Ba<sub>2</sub>CuZn<sub>3</sub>Sn<sub>4</sub> in C222, substitutional Ge impurity at the Sn site (site 1 of 3), 1/12 substitution; r2SCAN+SOC; average DOS within approximately ±0.4 eV of the Fermi level 0.317 states/eV per atom
PbMn<sub>2</sub>I<sub>6</sub> in C2/m; SevenNet-l3i5+D3(BJ) (machine-learned potential); ΔE<sub>f</sub> -0.82 eV per atom
Sc<sub>2</sub>HfPd<sub>3</sub>Ge<sub>3</sub> (110) in Amm2, 7.3 Å thick layer; optPBE-vdW; vacuum work function 4.48 eV
ZnIn<sub>8</sub>, thin film exposing the (100) face, parent-cubic {110} orientation, thickness of about 10 Å, with replacement of the outermost indium by mercury; mTASK; average DOS within approximately ±0.2 eV of the Fermi level 0.329 states/eV per atom
SrMgAu in Pnma, (001) surface, 13.4 Å film; MS1; calculated band gap 0.00 eV
Ca<sub>3</sub>IrIn<sub>3</sub>Ge<sub>2</sub> in P-62m; PET-OMAD-S (machine-learned potential); elastic modulus C<sub>44</sub> 51.79 GPa; Poisson's ratio from the Hill-averaged bulk and shear moduli 0.255; polycrystalline longitudinal sound velocity 4.146 km/s; v<sub>t</sub> (polycrystal) 2.378 km/s; θ<sub>D</sub> from the mean sound velocity 279.6 K
Co3InN in Pm-3m, Bi substituting for In, 1 in 7; r2SCAN+rVV10; average DOS within approximately ±0.4 eV of the Fermi level 0.468 states/eV per atom; degree of spin polarisation around E<sub>F</sub> -54.60 %; M<sub>tot</sub> per cell 23.16 μ_B; largest single-site spin moment (m<sub>max</sub>) 1.125 μ_B
ZrSe<sub>3</sub> in P2<sub>1</sub>/m, substitutional Fe impurity at the Zr site, 1/8 substitution; HSE (remark: doubtful: it includes the strain energy of another functional's geometry); substitution energy 4.80 eV
Sb<sub>2</sub>SSe<sub>2</sub> in C2/m; PET-OMat-S+D3(BJ) (machine-learned potential); volume per atom 25.6 Å³/atom
V<sub>2</sub>Pd<sub>3</sub> in Cmcm; r2SCAN+rVV10 (remark: doubtful: it includes the strain energy of another functional's geometry); ΔE<sub>f</sub> -0.18 eV per atom
Ge8S3SeTe4 in P1, neutral F interstitial, 32-atom cell; GGA-PBEsol; largest displacement magnitude among host-lattice atoms 0.444 Å
HfZr3Sb2P2 in Cm; HSE; average DOS within approximately ±0.4 eV of the Fermi level 0.240 states/eV per atom